Simulation summary

When B2PSb (C2/m) is calculated with GGA-PBEsol, the mean distance between the boron site and the 3 closest atoms is 2.172 Å.